DFT results

At the rev-vdW-DF2//r2SCAN+rVV10 level, the etch step (*O)3TiF + HF(g) + H2O(g) → (*O)2TiF2···*OH + H2O(g) (HF adding across the Ti-O back bond, with H2O as the proton's relay; Ti in place of the reacting Si atom) on α-cristobalite SiO2(101) with 4.9 single silanols per nm² (1.63 nm² cell) (remark: r2SCAN+rVV10 missed its lab check on barriers; a lower adsorbed state, with the proton already passed, may exist) shows an activation energy Ea with respect to the adsorbed reactant state of 0.19 eV. According to ωB97M-V//r2SCAN+rVV10 with a CCSD(T) cluster correction, the reaction Si-H* + SiMe3(OMe) → Si-SiMe3* + MeOH (ligand exchange on a hydrogen-ended surface) on Si(100) (2×1) surface with two H per dimer, one on each dimer atom (1.18 nm² cell) (remark: not checked against measurements) has an energy barrier measured from the adsorbed state of 2.11 eV, a TS energy vs. separated reactants of 1.69 eV, a reverse barrier from the adsorbed products of 1.38 eV and an effective energy barrier including the desorption step (largest climb from any state to any later state) of 2.11 eV.